Computed values

According to HLE17, Ni2ZrSnO6 (R3) (spins ferromagnetic) has a maximum local spin moment of 1.590 Bohr magnetons.
According to TPSSh, Al2SSe2 (No. 9) (using the Ga2SSe2 cell parameters) has a theoretical VBM–CBM gap of 3.59 eV.
At the HSE level, Ti4Ru2NiAl9 (No. 99) shows a volume per atom of 14.7 Å3/atom.
According to GGA-PBEsol, Cd3MgZn2Se5Te (No. 8) (shear strain of +0.75% between the [100] and [010] directions) has a hole effective mass mh* harmonically averaged over directions of 0.216 m0, a ΔE vs. the undeformed cell of 0.065 meV atom⁻¹ and a shear stress component of 0.102 GPa.
According to GGA-PBEsol, RhCoHgAl (No. 216) (using the RhCoZnAl cell parameters) has a mean distance to the closest neighbouring atom of 2.518 Å and an average distance from the Hg site to its 8 nearest neighbors of 2.518 Å.
At the GGA-PBEsol level, NbWFe2Co8 (No. 115) shows a density of states N(E) averaged over approximately EF ± 0.4 eV of 1.298 states/eV per atom, a spin polarisation of the electronic states near the Fermi level of -50.12 % and a maximum local spin moment of 2.617 Bohr magnetons.
According to GGA-PBEsol, CsK2AsO4 (No. 121) (ε_[110] = +1%, uniaxial) has a volume per atom of 20.0 Å3/atom.
According to HSE, La2CdPtO6 (No. 148) has a volume per atom of 13.7 Å3/atom.